First-principles data

[DFT-r2SCAN] orthorhombic zirconium molybdenum germanide (ZrMoGe) (Pnma, No. 62), non-spin-polarized: density ρ = 8.23 g/cm3, cohesive energy per atom = 5.72 eV/atom, DOS at the Fermi level = 0.398 per eV per atom
[r²SCAN+rVV10] CsCuHg5As4Se12 (I-4): density ρ = 6.31 g/cm3, decomposition energy ΔEd (compound minus competing phases) = -20 meV atom⁻¹, cohesive energy per atom = 2.64 eV/atom
[DFT-r2SCAN] rhombohedral silver lead oxide (AgPbO2) (R-3m, No. 166): density ρ = 8.10 g/cm3, decomposition energy ΔEd (compound minus competing phases) = 122 meV atom⁻¹, cohesive energy per atom = 3.50 eV/atom, DOS at the Fermi level = 0.42 per eV per atom
[DFT-r2SCAN] orthorhombic lead indium sulfide (Pb2In2S5) (Cmcm, No. 63): density ρ = 6.17 g/cm3, cohesive energy per atom = 3.47 eV/atom
[DFT-r2SCAN] monoclinic LiYMgWN4 (P2_1/c, No. 14): density ρ = 5.47 g/cm3, cohesive energy per atom = 5.49 eV/atom
[DFT-r2SCAN] monoclinic B3O2F5 (Cc, No. 9): density ρ = 2.33 g/cm3, decomposition energy ΔEd (compound minus competing phases) = 5 meV atom⁻¹, cohesive energy per atom = 5.72 eV/atom
[r²SCAN+rVV10] Mg2ZnSb6 (I4122): density ρ = 5.27 g/cm3, decomposition energy ΔEd (compound minus competing phases) = 59 meV atom⁻¹, cohesive energy per atom = 2.60 eV/atom
[r²SCAN+rVV10] orthorhombic CoAsTe (Pbca, No. 61): density ρ = 8.06 g/cm3, decomposition energy ΔEd (compound minus competing phases) = -6 meV atom⁻¹, cohesive energy per atom = 3.77 eV/atom
[r²SCAN+rVV10] Zn2BiSb3 (P41): density ρ = 6.20 g/cm3, cohesive energy per atom = 2.38 eV/atom
[r²SCAN+rVV10] monoclinic niobium nickel telluride (Nb2NiTe6) (C2/m, No. 12): density ρ = 7.15 g/cm3, decomposition energy ΔEd (compound minus competing phases) = 32 meV atom⁻¹, cohesive energy per atom = 4.14 eV/atom, DOS at the Fermi level = 0.39 per eV per atom
[r²SCAN+rVV10] orthorhombic ordered BiOI0.5Cl0.5 (Pmma, No. 51): density ρ = 7.39 g/cm3, decomposition energy ΔEd (compound minus competing phases) = 15 meV atom⁻¹, cohesive energy per atom = 3.55 eV/atom
[vdW-DF-cx] rhombohedral terbium thorium carbide (Tb3ThC2) (R-3m, No. 166): density ρ = 8.94 g/cm3, decomposition energy ΔEd (compound minus competing phases) = 18 meV atom⁻¹, DOS at the Fermi level = 1.19 per eV per atom
[r²SCAN+rVV10] LiSrGaAl2N4 (P42/m): density ρ = 4.35 g/cm3, decomposition energy ΔEd (compound minus competing phases) = 17 meV atom⁻¹, cohesive energy per atom = 4.88 eV/atom
[r²SCAN+U] triclinic Li6Mg3CrSi2O12 (P1, No. 1): density ρ = 2.74 g/cm3, decomposition energy ΔEd (compound minus competing phases) = 27 meV atom⁻¹
[r²SCAN+U] K2NpO4 (I4/mmm): density ρ = 5.16 g/cm3, decomposition energy ΔEd (compound minus competing phases) = -76 meV atom⁻¹
[DFT-r2SCAN] orthorhombic CaSc3O2N2 (Cmmm, No. 65): density ρ = 4.15 g/cm3, decomposition energy ΔEd (compound minus competing phases) = 82 meV atom⁻¹, cohesive energy per atom = 6.35 eV/atom, DOS at the Fermi level = 0.18 per eV per atom
[DFT-HSE06] tetragonal barium tantalum oxide (Ba2TaO4) (I4/mmm, No. 139): density ρ = 7.74 g/cm3, decomposition energy ΔEd (compound minus competing phases) = 82 meV atom⁻¹
[DFT-r2SCAN] rhombohedral calcium mercury selenide (CaHgSe2) (R-3m, No. 166): density ρ = 6.59 g/cm3, decomposition energy ΔEd (compound minus competing phases) = 160 meV atom⁻¹, cohesive energy per atom = 3.04 eV/atom
[DFT-r2SCAN] tetragonal LiIn2AsSe2 (I-4m2, No. 119): density ρ = 4.81 g/cm3, decomposition energy ΔEd (compound minus competing phases) = 9 meV atom⁻¹, cohesive energy per atom = 3.20 eV/atom
[DFT-r2SCAN] monoclinic ZnGaO(PO4) (P2_1/c, No. 14): density ρ = 4.08 g/cm3, cohesive energy per atom = 4.84 eV/atom
[DFT-r2SCAN] beta-Ti3Au (Pm-3n): density ρ = 8.59 g/cm3, decomposition energy ΔEd (compound minus competing phases) = -112 meV atom⁻¹, cohesive energy per atom = 4.76 eV/atom, DOS at the Fermi level = 0.85 per eV per atom
[r²SCAN+rVV10] orthorhombic cesium platinum selenide (Cs2Pt3Se4) (Fmmm, No. 69): density ρ = 7.56 g/cm3, decomposition energy ΔEd (compound minus competing phases) = -9 meV atom⁻¹, cohesive energy per atom = 4.23 eV/atom
[DFT-r2SCAN] cubic LuOF (F-43m, No. 216): density ρ = 9.46 g/cm3, decomposition energy ΔEd (compound minus competing phases) = 74 meV atom⁻¹, cohesive energy per atom = 6.76 eV/atom
[DFT-r2SCAN] Tl2Sb2O(PO4)2 (Cm): density ρ = 5.20 g/cm3, decomposition energy ΔEd (compound minus competing phases) = 35 meV atom⁻¹, cohesive energy per atom = 4.57 eV/atom